Task: estimate the r2SCAN meta-GGA result for KMnH3 (space group #221).
Answer: volume 12.3 Å^3/atom

Q: What does GGA-PBE give for KRuO3 (space group R-3)?
A: The volume is 15.1 Å^3/atom.

Task: estimate the r2SCAN meta-GGA result for Li3BaCd (space group #8).
Answer: heat of formation -0.11 eV/atom

Task: estimate the r2SCAN meta-GGA result for Ti3Te (space group #82).
Answer: bulk modulus 117 GPa